Calculated properties

Calculations on FeZn2 (space group P4/mmm) with DFT (PBE) yield a ρ_calc of 6.49 g/cm^3, an energy relative to competing phases of 142 meV atom⁻¹, a cohesive energy (E_coh) of 2.27 eV atom⁻¹ and a total DOS at the Fermi energy of 0.65 per eV per atom.

With HSE06 hybrid DFT, we obtain for Cu₂KSe₄Ta (space group Ama2) a computed lowest direct bandgap of 2.51 eV.

Calculations on Fe₂Li₃O₈V₃ (space group C2/m) with r²SCAN+U+V (U and V by linear response) yield a highest r2SCAN+U+V on-site magnetic moment of 3.52 Bohr magnetons.

With r2SCAN meta-GGA, we obtain for AuHo₂ (space group I4/mmm) (remark: 4f moments left out; the magnetic order is undecided) a total magnetic moment per atom of 0.0 μB/atom.

Calculations on GaGeLa (space group P3̄m1) with r2SCAN meta-GGA yield a formation energy per atom of -0.9 eV atom⁻¹.

Calculations on GaGdO₁₂Rb₂Si₄ (space group C2/c) with r2SCAN meta-GGA yield a formation energy per atom of -2.9 eV atom⁻¹.

With r2SCAN meta-GGA, we obtain for B₃Lu₂ (space group R3̄m) a bulk elastic modulus of 137 GPa.

Calculations on AgKTe₂Zn (space group I4̄m2) with HSE06 hybrid DFT yield a computed bandgap of 1.6 eV.